At the HSE06 level, interstitial H (H_i) in ferroelectric orthorhombic HfO2 (in the lowest form on its migration path) (remark: a rival form or path lies close; not checked against measurements) shows a lowest principal elastic dipole moment at charge +1 and EF = Ev (positive sign: defect expands the lattice) of -1.8 eV, an elastic dipole P_mid (intermediate eigenvalue, positive for outward expansion of the crystal), charge +1, EF = VBM of 3.5 eV and a highest elastic dipole principal value for the defect with charge +1, Fermi level at the top of the valence band (expansion positive) of 5.3 eV.